First-principles data

crystal  space group  functional  remark  ΔE_f [eV per atom]
Mo₂RhRu₃Si₂  No. 107  PET-OMat-S (machine-learned potential)  -  -0.40
In4BSb5  Imm2  optB88-vdW  doubtful: it includes the strain energy of another functional's geometry  0.11
La₂ScSn₂  No. 71  optB86b-vdW  doubtful: it includes the strain energy of another functional's geometry  -0.72
I₂Mg₂SSb₂Se₃  No. 8  r2SCAN+SOC  -  -0.87
Al₄As₃GaNP  No. 8  r2SCAN+SOC  -  -0.60
Sr6Si2N  Fm-3m  BLYP  doubtful: it includes the strain energy of another functional's geometry  -0.53
As₂Ga₄NP  No. 38  PET-OMAD-S (machine-learned potential)  -  -0.22
YCdNS  R-3m  r2SCAN meta-GGA  doubtful: it includes the strain energy of another functional's geometry  -0.91
AlLuNb₂O₈  No. 8  SevenNet-l3i5 (machine-learned potential)  -  -2.87
NbRh₄Sn₂V  No. 65  rSCAN  not the ground state; doubtful: it includes the strain energy of another functional's geometry  -0.51
Pt4Pd6LiZn  I4/mmm  DFT-LDA  doubtful: it includes the strain energy of another functional's geometry  -0.19
ordered Sc₀.₅In₀.₂₅Al₀.₂₅N  No. 10  HSE06 hybrid DFT  -  -1.23
Al₂Ni₃Ti  No. 123  PET-OMat-S (machine-learned potential)  -  -0.57
VMoPt4  Pmmm  r2SCAN meta-GGA  -  -0.49
K2MnCl4Br2  I4/mmm  HSE06 hybrid DFT  -  -1.43
AuCuSn  No. 129  PET-OMat-S (machine-learned potential)  -  -0.01
CuGaInLiTe₄  No. 82  PET-OMat-S (machine-learned potential)  -  -0.45
CsKPdSi₂  No. 187  DFT (PBEsol)  -  0.03
AgGa₂Y₃  No. 123  DFT (PBEsol)  -  -0.54
AlCu₄Mo  No. 65  HSE06 hybrid DFT  doubtful: it includes the strain energy of another functional's geometry  0.07
ordered MgHf₀.₅Zr₀.₅N₂  No. 10  AM05  doubtful: it includes the strain energy of another functional's geometry  -1.64
CaIn₂Pt  No. 63  DFT (PBEsol)  -  -0.72
ordered In₀.₅Sc₀.₅BN₂  No. 121  DFT (PBEsol)  -  -0.51
Cs2Na3LiF6  C2  SevenNet-l3i5 (machine-learned potential)  -  -2.73